First-principles data

At the HSE06 level, SmNaCs2Br6 (space group Fm-3m, #225) (remark: 4f levels left out) shows a calculated lowest direct bandgap of 5.37 eV.

According to HSE06, ScPuBr4 (space group P-1) has a calculated lowest direct bandgap of 0.88 eV.

At the HSE06 level, n-decane (C10H22) shows a calculated lowest direct bandgap of 8.18 eV and a calculated Eg (with SOC) of 8.12 eV.

At the HSE06 level, Pd3NiCaO8 (space group R-3m, #166) shows a calculated lowest direct bandgap of 2.92 eV.